Computed values

## B3Ba5FO9 (Pnma)
rev-vdW-DF2 results
formation energy: -3.06 eV per atom

## ThSi2-type BaGe2 (I41/amd)
PBEsol results
formation energy: -0.56 eV per atom